compound	symmetry	system	theory	remark	result
B4PN3	P-43m	-	DFT (PBEsol)	-	m_e* 0.35 m0
TiTaAlC	P-3m1	(11-20) surface, 6.2 Å film	DFT (PBE)	-	electron work function 3.57 eV
ZrHfC2	R-3m	-	PET-OMat-S (machine-learned potential)	-	E_f -0.96 eV per atom
TiSiC2	P63mc	-	PET-OMAD-S (machine-learned potential)	-	E_f -0.09 eV per atom
PdPtSbBi(11-20) slab	P3m1	film 8.4 angstroms in thickness	DFT (PBEsol)	-	specific surface energy 0.76 J/m²
Ga2Al4P3Sb3	Pm	-	PBE+D3(BJ)	-	V/N 24.3 Å³/atom
Hg2SeTe	P3m1	(11-20) surface, 4.5 Å film	DFT (PBEsol)	-	average nearest-neighbor distance 2.603 Å; distance between the top and bottom atomic planes of the slab 2.957 Å; shortest interatomic contact 2.552 Å
LiOsO3	R-3c	substitutional Bi impurity at the Os site (BiOs), substitution level 1/8	PET-OMAD-S (machine-learned potential)	-	substitutional energy 0.94 eV
BiVC2	P3m1	atomically thin sheet, 2 layers thick	PBE+D3(BJ)	doubtful	electron work function 4.29 eV
BN	P-6m2	neutral N interstitial (N_i), 36-atom supercell, N-rich conditions	PET-OMat-S (machine-learned potential)	doubtful: it includes the strain energy of another functional's geometry	formation energy 4.26 eV
MoSeTe	R3m	atomically thin sheet, 2 layers thick	DFT (LDA)	doubtful	m_h* (harmonic average over directions) 1.302 m0
ZrSeTe	P3m1	sheet, 2 layers	PBE+D3(BJ)	-	energy of cleavage 0.52 J/m²
NbMo	Cmm2	-	DFT (PBEsol)	-	density of states within about 0.4 eV of the Fermi energy 0.703 states/eV per atom
SnSi5C6	P3m1	substitutional P impurity at the C site (PC) (site 1 of 6), substitution level 1/18	DFT (PBE)	-	calculated width of the largest electronic gap close to E_F 0.242 eV; calculated energy gap between occupied and unoccupied states 0.000 eV
Cu2NiSn	Cmcm	(001) surface, 4.3 Å film	DFT (r2SCAN)	doubtful: it includes the strain energy of another functional's geometry	specific surface energy 1.17 J/m²
Ge2SnN4	P21/m	-	DFT (PBE)	-	V/N 14.1 Å³/atom
Pd2Ni3	C2/m	-	DFT (PBEsol)	-	density of states within about 0.2 eV of the Fermi energy 1.589 states/eV per atom; spin polarization P close to the Fermi level -78.65 %; maximum local spin moment 0.744 Bohr magnetons
dhcp Co(0001) slab	-	film 9.9 angstroms in thickness	WC	-	net spin moment 1.61 μB/atom
ZrSSe	C2/m	atomically thin sheet, 2 layers thick	rev-vdW-DF2	-	conduction band minimum below the vacuum level 5.45 eV
BaAlSi(11-20) slab	P-6m2	film 8.6 angstroms in thickness	PET-MAD-S 1.6 (machine-learned potential)	-	specific surface energy 0.89 J/m²
Hg4TeS3	P-43m	-	PET-OMat-S (machine-learned potential)	-	E_f -0.11 eV per atom
HfPt3S3Se5	Pm	atomically thin sheet, 1 ML	r2SCAN+D3(BJ)	doubtful	conduction band minimum below the vacuum level 4.79 eV
HfZrTiN3	P3m1	neutral B interstitial, 24-atom cell, from the pure elements	PET-OMat-S (machine-learned potential)	-	formation energy 5.61 eV
MnFeP2S6	C2	atomically thin sheet, 2 layers thick	DFT (LDA)	-	calculated band-gap energy 0.00 eV